Simulation summary

CuPS [No. 62]; HSE06; theoretical Eg^dir 0.71 eV
CsCd(NO3)Br2 [No. 194]; HSE06; theoretical Eg^dir 4.86 eV